{"formula": "diamond cubic silicon", "sg": "Fd-3m, #227", "case": "hydrogen-silver pair (H(i)–Ag(Si)), charge +1, spin 1/2, about C1 symmetry, nucleus: Si with 4 Si at 2.33 to 2.36 Å, 6.14 Å from the atom with the most spin", "xc": "hybrid DFT (HSE06)", "remark": "the isotropic part lacks core polarization", "eigenvalue of A(²⁹Si) closest to zero [MHz]": -3.67, "middle principal silicon-29 HFC value by magnitude [MHz]": -4.29, "largest-magnitude principal value of the ²⁹Si hyperfine tensor [MHz]": -15.8}